Within DFT-PBEsol, the Se_Te defect in a sheet of tungsten ditelluride (1 out of 24) is found to have a lattice constant a of 3.478 Å, a distance between the outermost atomic planes of 3.724 Å, an average of the 3 shortest interatomic distances from the doping site of 2.530 Å and a change in the in-plane area per atom of -0.550 %. Within DFT-PBE, LaPtSi3 (lanthanum platinum silicide) [Fmm2] is found to have a lattice constant a of 6.191 Å, a lattice parameter b of 6.183 Å, a cell length c of 9.676 Å, a crystallographic density Dx of 7.500 g/cm³, a mean nearest-neighbour distance of 2.588 Å and an average nearest-neighbor distance around La (CN = 17) of 3.303 Å. MgZn2O3 (magnesium zinc oxide) [Imm2] was studied in DFT-r2SCAN, where its lattice constant a equals 3.235 Å, its lattice parameter b equals 9.670 Å and its cell length c equals 4.539 Å. The Pd_Pt defect (5-fold site) in MoPt2Si3 (molybdenum platinum silicide) [Pmc21] (Pd doping level: 12.5%) was studied in DFT-PBEsol, where its lattice constant a equals 3.476 Å, its lattice parameter b equals 9.160 Å, its cell length c equals 5.486 Å, its average of the 5 shortest interatomic distances from the doping site equals 2.454 Å and its relative change in mean atomic volume equals -0.174 %. the Co-Ni-Cu compound Co3Ni4Cu [P3m1] was studied in DFT-PBEsol, where its lattice constant a equals 2.456 Å and its cell length c equals 16.09 Å. Within DFT-PBEsol, Li [Fm-3m] is found to have a lattice constant a of 4.322 Å. Experiment gives it a = 4.379 Å (β, fcc, low-temperature form). B20 MnSi [P213] was studied in DFT-PBE, where its lattice constant a equals 4.518 Å, its crystallographic density Dx equals 5.980 g/cm³, its mean nearest-neighbour distance equals 2.279 Å and its minimum nearest-neighbour distance equals 2.279 Å. Measurements on MnSi (P213) find a = 4.559 Å (B20, polycrystal, XRD Rietveld refinement) and a density of 5.815 g/cm³ (FeSi type). Within DFT-PBE, the Nb-Mo compound NbMo [Cmmm] is found to have a lattice constant a of 3.211 Å, a lattice parameter b of 4.575 Å, a cell length c of 13.78 Å, a crystallographic density Dx of 9.293 g/cm³, a mean nearest-neighbour distance of 2.748 Å and a minimum nearest-neighbour distance of 2.704 Å. Within DFT-PBE, Pb2HfZrO6 [P4/mmm] is found to have a lattice constant a of 4.169 Å, a cell length c of 8.342 Å, a crystallographic density Dx of 8.933 g/cm³, a mean nearest-neighbour distance of 2.252 Å and an average nearest-neighbor distance around Zr (CN = 6) of 2.090 Å. the Mn-Fe-Co compound MnFe2Co2 [Immm] was studied in DFT-PBEsol (remark: doubtful), where its lattice constant a equals 2.442 Å, its lattice parameter b equals 3.470 Å, its cell length c equals 12.28 Å, its crystallographic density Dx equals 9.082 g/cm³, its mean nearest-neighbour distance equals 2.434 Å and its minimum nearest-neighbour distance equals 2.432 Å. BaSb2O6 [P-31m] was studied in DFT-PBE, where its lattice constant a equals 5.390 Å, its cell length c equals 5.841 Å, its crystallographic density Dx equals 5.387 g/cm³, its mean nearest-neighbour distance equals 2.105 Å and its average nearest-neighbor distance around Sb (CN = 6) equals 2.026 Å. Experiment gives it a = 5.3, c = 5.75 Å (PbSb2O6 type). Within DFT (LDA), Nb2S5 (niobium sulfide) [Pmmn] is found to have a lattice constant a of 4.570 Å, a lattice parameter b of 15.01 Å, a cell length c of 4.977 Å, a crystallographic density Dx of 3.366 g/cm³, a mean nearest-neighbour distance of 2.249 Å and a minimum nearest-neighbour distance of 2.142 Å. Within PBE+D3(BJ), As4P3I3 [Cm] is found to have a lattice constant a of 14.16 Å, a lattice parameter b of 3.696 Å, a cell length c of 10.07 Å, a crystallographic density Dx of 4.885 g/cm³, a mean nearest-neighbour distance of 2.465 Å and a β (conventional cell) of 93.92 deg. SnSiC2 [P3m1] was studied in DFT-PBE, where its lattice constant a equals 3.347 Å and its cell length c equals 11.03 Å. The F_N defect (next to 6 W) in TaW2N3 (tantalum tungsten nitride) [P-6m2] (1 out of 12) was studied in DFT-PBE, where its lattice constant a equals 2.928 Å, its cell length c equals 8.770 Å, its average of the 6 shortest interatomic distances from the doping site equals 2.385 Å and its relative change in mean atomic volume equals 2.757 %. NaMoO3 [R-3c] was studied in DFT-PBEsol, where its lattice constant a equals 5.444 Å, its cell length c equals 13.36 Å, its crystallographic density Dx equals 4.851 g/cm³, its mean nearest-neighbour distance equals 2.058 Å and its average nearest-neighbor distance around Na (CN = 12) equals 2.726 Å.